According to HSE06 on r²SCAN geometries, an O atom (neighbours Ga at 1.82 Å (which has 4 O), Zn at 1.94 Å (4 O), In at 2.07 Å (4 O); 3.28 Å from the defect) at an O vacancy (charge +1; the missing O was bonded to 2 In and 1 Ga; nearest metals Ga at 1.9 Å, In at 1.9 Å, In at 2.5 Å, Zn at 3.2 Å and In at 3.5 Å) in InGaZnO4 in a low-density amorphous state at 5.53 g/cm³ (remark: not checked against measurements; a learned potential made the glass; this form is never the stable one in HSE06) has an isotropic ¹⁷O hyperfine coupling of -31.6 MHz, a principal ¹⁷O hyperfine value (smallest in size) of -22.7 MHz, a principal ¹⁷O hyperfine value (middle in size) of -22.8 MHz and a principal ¹⁷O hyperfine value (largest in size) of -49.3 MHz.
At the HSE06 on r²SCAN geometries level, an O atom (neighbours Ga at 1.89 Å (which has 4 O), Zn at 2.01 Å (5 O), Zn at 2.12 Å (5 O), In at 2.27 Å (6 O); 2.49 Å from the defect) at interstitial H (charge 0; as H on metal; nearest metals Zn at 1.7 Å, Zn at 2.3 Å, In at 2.7 Å, Ga at 2.7 Å and Zn at 3.0 Å) in amorphous indium gallium zinc oxide with an atomic ratio of In:Ga:Zn = 1:1:2 (remark: a learned potential made the glass; this form is never the stable one in HSE06) shows an isotropic ¹⁷O hyperfine coupling of -28.7 MHz, a principal ¹⁷O hyperfine value (smallest in size) of -15.3 MHz, a principal ¹⁷O hyperfine value (middle in size) of -15.5 MHz and a principal ¹⁷O hyperfine value (largest in size) of -55.4 MHz.
According to r2SCAN meta-GGA, an O atom (neighbours Ga at 1.87 Å (which has 3 O), Ga at 1.96 Å (5 O), Zn at 2.19 Å (4 O), In at 2.32 Å (6 O); 4.8 Å from the defect) at an O vacancy holding one H (charge 0; as H on metal; the missing O was bonded to 1 Ga and 3 Zn; nearest metals Ga at 1.8 Å, Zn at 1.9 Å, Zn at 2.2 Å, Zn at 2.7 Å and Zn at 3.3 Å) in amorphous In-Ga-Zn oxide (In:Ga:Zn = 1:3:6) (remark: not checked against measurements; a learned potential made the glass; this form is never the stable one in HSE06) has an isotropic ¹⁷O hyperfine coupling of -42.8 MHz, a principal ¹⁷O hyperfine value (smallest in size) of -32.4 MHz, a principal ¹⁷O hyperfine value (middle in size) of -32.5 MHz and a principal ¹⁷O hyperfine value (largest in size) of -63.6 MHz.
At the LAK on r²SCAN geometries level, an O atom (neighbours Ga at 1.84 Å (which has 4 O), Ga at 1.86 Å (4 O), Zn at 2.00 Å (4 O); H at 2.29 Å; 2.3 Å from the defect) at interstitial H (charge 0; as H on metal; nearest metals Zn at 1.9 Å, Ga at 2.2 Å, Ga at 2.8 Å, Ga at 2.9 Å and Ga at 3.0 Å) in amorphous Ga-Zn oxide (Ga:Zn = 5:1) (remark: a learned potential made the glass; this form is never the stable one in HSE06) shows an isotropic ¹⁷O hyperfine coupling of -58.1 MHz, a principal ¹⁷O hyperfine value (smallest in size) of -42.9 MHz, a principal ¹⁷O hyperfine value (middle in size) of -43.1 MHz and a principal ¹⁷O hyperfine value (largest in size) of -88.3 MHz.